The Pb-on-Ge substitutional defect at the (0001)-plane I3 (T2) SF in Ge (No. 194) (charge 0) was studied in r²SCAN (VASP) (remark: not checked against measurements), where its E_seg at the site nearest the fault plane, negative for binding equals 0.002 eV. Within ωB97X-D3(BJ), gaseous Hf(OMe)4(NCMe) (name: (acetonitrile)tetramethoxohafnium) is found to have a shortest Hf–O bond length (central atom to ligand) of 1.937 angstrom, a largest Hf–O separation between centre and ligand of 1.973 angstrom, a distance between Hf and N of 2.478 angstrom, a N-Hf-O bond angle (min.) of 78 °, a largest N–Hf–O bond angle of 177 ° and a smallest ∠(O–Hf–O) of 99 °. the surface reaction CCH2CHC* + O* ⟶ CCHCHC* + OH* on the Ru(0001) slab was studied in harmonic transition-state theory on RPBE//rev-vdW-DF2, where its log10 of the forward rate constant in site⁻¹ s⁻¹ at 200 °C and unit coverages equals -2.7, its log10 of the forward rate constant in site⁻¹ s⁻¹ at 300 °C and unit coverages equals 0.1, its log10 of the forward rate constant in site⁻¹ s⁻¹ at 400 °C and unit coverages equals 2.1 and its log10 k_b (s⁻¹ per site, unit coverages) at 300 °C equals 2.6. N_i in alpha-Al2O3 (No. 167) (charge +2, spin 1/2, about C1 symmetry, nucleus: Al with 6 O at 1.81 to 2.03 Å, 2.55 Å from the atom with the most spin) was studied in DD-PBE0 on HSE06 geometries (remark: a lower, rearranged state exists), where its ²⁷Al quadrupolar coupling constant equals 4.10 MHz and its ∫(ρ↑ − ρ↓) dV over the atom's Voronoi cell equals 0.006 electrons. A Ga atom (neighbours O at 1.82, 1.88 and 1.91 Å; H at 1.55 Å; nearest metal Zn at 2.96 Å; 1.55 Å from the defect) at an O vacancy holding one H (charge -1; as H on metal; the missing O was bonded to 2 In and 1 Ga; nearest metals Ga at 1.7 Å, In at 2.6 Å, Ga at 3.2 Å, Zn at 3.3 Å and In at 3.5 Å) in amorphous InGaZnO4 with a low mass density of 4.75 g cm⁻³ was studied in LAK ΔSCF on r²SCAN geometries (remark: not checked against measurements; a learned potential made the glass; it may ionize in a larger cell; metals trap two of the electrons, and in HSE06 such forms are almost never as stable as charge +1; without the cell's charged background, about 0.2 eV higher per unit of positive charge), where its Ga 2p core-level binding energy shift relative to the Ga average in the defect-free film equals -0.01 eV. dissociative electron ionisation of an isolated Ir(PF3)2 molecule into Ir(PF3)⁺, neutral PF3 and 2 outgoing electrons was studied in r²SCAN-D4//ωB97X-D3(BJ) (remark: not checked against measurements; includes a large, rough spin-orbit shift), where its minimum energy thermochemically required for the reaction at 0 K equals 10.08 eV. Within r2SCAN, interstitial B in zinc-blende SiGe (F-43m) (an ordered alloy, net spin 1 μB at charge 0 and 0 μB at charge -1, in a metastable form at charge -1) (remark: one charge is never the lowest (negative U); a lower electronic state was found; such barriers missed their lab check, and real ones can be far lower) is found to have a classical barrier to electron trapping by the defect in charge state 0, from configuration-coordinate curves of 0.04 eV and an activation barrier for capture of an electron at charge 0, Marcus model of 0.03 eV. A C atom (bonded to 3 C) of gaseous 1-methylcyclopentadiene (MeCpH) (isolated molecule) was studied in RPBE ΔSCF on r²SCAN+rVV10 geometries, where its C 1s binding energy (referenced to the vacuum level, calibrated to one measured line) equals 289.99 eV and its C 1s core-level shift with respect to C bound to 4 H atoms in gaseous CH4 equals -0.85 eV. Within r2SCAN, an O atom (bonded to 1 In, 1 Ga and 1 Zn; 3.09 Å from the defect) at an O vacancy (charge 0; the missing O was bonded to 1 In, 1 Ga and 1 Zn; nearest metals In at 1.1 Å, Zn at 1.8 Å, Ga at 2.9 Å, Zn at 3.1 Å and Zn at 3.3 Å) in amorphous InGaZnO_x (In/Ga/Zn molar ratio 1/1/4) (remark: not checked against measurements; a learned potential made the glass; with the core hole its sign may differ) is found to have an O 1s binding energy shift in the initial-state approximation, relative to the O mean in the pristine film of 0.23 eV and an O 1s BE shift (initial state only, same atom, defective minus pristine) of 0.15 eV. Pca2₁ Hf0.5Zr0.5O2 with 6.25% Nb on cation sites and 3.12% N on anion sites (stress-free, one quasi-random Hf15Zr15Nb2O62N2 cell, lowest unconstrained path found for polarization reversal in 32 formula units) was studied in HSE06 on r²SCAN+rVV10 geometries, where its calculated bandgap energy (at the transition state) equals 4.7 eV. The reaction HfCl4 → HfCl4* (between the inhibitors) at a full inhibitor layer of (dimethylamino)trimethylsilane (bound by SiMe3(NMe2) → SiC5H14N* + ½ H2; 2.0 per nm²) on bare Co(0001) (1.47 nm² cell) was studied in rev-vdW-DF2//r²SCAN+rVV10 (remark: not checked against measurements; the inhibitors move aside, over an unknown barrier; the top may be a constrained point on the way into the layer), where its apparent barrier (transition state vs. separated reactants) equals -0.39 eV and its E_a from the adsorbed state equals 0.15 eV. Al_Si-Fe_i in diamond cubic Si (charge +1, spin 2, about Cs symmetry, nucleus: Si with 4 Si at 2.34 to 2.41 Å and 1 Fe at 2.47 Å, 2.47 Å from the atom with the most spin, mean of 2 alike) was studied in PBEsol on HSE06 geometries, where its ∫(ρ↑ − ρ↓) dV over the atom's Voronoi cell equals 0.067 electrons. Within r²SCAN-D4/SMD//B3LYP-D4, the aqueous cleavage of the Si-O bond of Si(OH)2F-OSi(OH)3 (a cluster model of SiO2) by water (helped by acetic acid) (3 further explicit waters, etchant at 1 mol/L, associative path) (remark: this method missed its lab check) is found to have a ΔG of the reactant complex vs. separated reactants (25 °C) of -9.8 kJ/mol, a ΔG of TS1 for Si-O bond formation at 25 °C with respect to the separate reactants of 28.6 kJ/mol, a relative Gibbs energy of intermediate 1 (adduct, 25 °C, separated reactants = 0) of 23.4 kJ/mol, a ΔG(TS2, 2 H transfers) vs. separated reactants at 25 °C of 41.9 kJ/mol, a Gibbs free energy of the second intermediate (adduct) relative to the separated reactants at 25 °C of 38.5 kJ/mol and a Gibbs free energy change from the isolated reactants to transition state 3 (silicon–oxygen bond scission) at 25 °C of 45.7 kJ/mol. Within RPBE on rescaled r²SCAN geometries, a free-standing 0.63 nm thick (100) film of Mo (Im-3m) (4 atomic layers) (remark: functionals differ widely on its moments) is found to have a maximum atomic magnetic moment of 0.00 μ_B. Within r2SCAN, an O atom (bonded to 2 Ga; 3.56 Å from the defect) at interstitial H (charge +1; as a hydroxyl; nearest metals Ga at 2.4 Å, Ga at 2.5 Å, Ga at 2.7 Å, Ga at 3.1 Å and Ga at 3.3 Å) in Ga2O3 with an amorphous structure (remark: such values missed their lab check; a learned potential made the glass; includes a lasting rearrangement of the glass) is found to have an electric quadrupole coupling constant C_Q of the O-17 nucleus of -5.93 MHz and a η_Q of 0.67. Within r²SCAN-D4//ωB97X-D3(BJ), the gas-phase dissociation HfCl2(OiPr) → HfCl(OiPr) + Cl (remark: not checked against measurements; the spin-orbit correction may lower a closed shell slightly too much) is found to have an energy required to break the bond at T = 0 K of 5.44 eV. Within a mean-field microkinetic model on optB88-vdW//rev-vdW-DF2 (worse than guessing on published processes), thermal ALD of Ni2Si on Ni-terminated δ-Ni2Si(100) (axes b < a < c) from Ni(CH2CHCH2)Cp, then SiCl4, then H2 (doses: 10 Pa for 2 s then 100 Pa for 10 s then 100 Pa for 10 s, with 5 s purges) (remark: this model missed its lab check; growth from the precursor alone may be false; the precursor already loosens a ligand as it lands; the model has no sink for the precursor's carbon, so any that stays limits growth; self-limited growth) is found to have a net Ni loading per cycle at T = 200 °C of 2.2 atoms/nm² and a net Si loading per cycle at T = 200 °C of 0.96 atoms/nm². Within PBEsol, substitutional Nb on the W site at the 1/2⟨111⟩ edge dislocation in W (No. 229) (Burgers vector 1/2⟨111⟩, line along ⟨112⟩, glide plane (110), one defect per 7.7 Å of line) (remark: the same calculation in r2SCAN missed its lab check) is found to have a defect–dislocation interaction energy, with attraction counted as positive of 0.43 eV. Within PBEsol ΔSCF on r²SCAN+rVV10 geometries, a surface O atom (bonded to Si, and to C of the adsorbate; 2.3 Å below the adsorbate-free surface's top heavy atom) beside reacted CO2 (inserted into a surface Si-O bond) on amorphous SiO2 with 4.1 OH per nm² (coverage 0.69 per nm²) (remark: its lab check passed, but had no case like this; one small patch, and a learned potential made the glass; the surface is metastable, as it has a lower form; other products may be lower) is found to have an O 1s core ionization energy (relative to the vacuum level of the surface with no adsorbate, calibrated using one experimental peak) of 539.42 eV and an O 1s BE shift from the substrate signal of 1.25 eV. Within HSE06, O vacancy in the vicinity of the a-InGa3Zn2O8/a-Al2O3 interface (0.4 Å into the amorphous Al2O3 from interface 2, at a site bonded to 2 Al + 1 Ga + 1 In) (remark: one site in one model; one charge is only metastable; a nearby site is lower; a lower state of another sort isn't counted; includes a wider rearrangement of the stack; not converged with the cell's size; a lower structure may be missing; this method missed its lab check) is found to have a thermodynamic transition level ε(+2/0) relative to the valence band maximum of amorphous InGa3Zn2O8 of 3.63 eV, a (+2/0) charge transition level below the CBM of amorphous InGa3Zn2O8 of -0.77 eV, a thermodynamic transition level ε(+2/0) relative to the valence band maximum of amorphous Al2O3 of 3.26 eV and a (+2/0) charge transition level below the CBM of amorphous Al2O3 of 2.18 eV. the intermediate in the aqueous oxidation of the Si-Si bond of SiH3-SiH3 (a cluster model of silicon) by H2O2 (3 further explicit waters, etchant at 1 mol/L, multistep oxidation; at this point: adduct) was studied in ωB97M-V/SMD//B3LYP-D4, where its WBI(Si–Si_leaving) equals 0.99, its intrinsic atomic orbital partial charge on the central silicon atom equals 0.48 e, its charge of the departing Si atom in the intrinsic atomic orbital basis equals 0.35 e and its Si-O Wiberg bond order (new bond) equals 0.25. Within rev-vdW-DF2, the surface reaction CH3C(O)CH2O* + O* ⟶ CH2C(O)CH2O* + OH* on the Cu(111) slab is found to have a C-H bond length in the transition state (breaking bond) of 1.39 angstrom, a H-O separation at the saddle point for the nascent bond of 1.24 angstrom, a magnitude of the imaginary vibrational wavenumber at the saddle point, slab kept rigid of 1138 cm^-1, a q_Bader(ads) at the TS of -1.65 e and a zero-point vibrational energy correction to the forward reaction barrier of -0.12 eV. vacancy-compensated 12.5 cation% Y-doped HfO2 in the polar Pca21 structure (3.12% of O sites vacant, dopants grouped on neighbouring cation sites) (stress-free, Hf28Y4O62 cell) was studied in r²SCAN+rVV10 (remark: not checked against measurements), where its lattice parameter a equals 5.231 angstrom, its b-axis lattice parameter equals 5.066 angstrom and its lattice constant c equals 5.104 angstrom. CH3C(CH2)(CH3)N(ads) → CH3C(CH)(CH3)N(ads) + H(ads) on hexagonal MoSi2(10-11) (Si termination) was studied in rev-vdW-DF2 (remark: this method missed its lab check), where its energy barrier for the surface reaction from the adsorbed initial state equals 1.04 eV.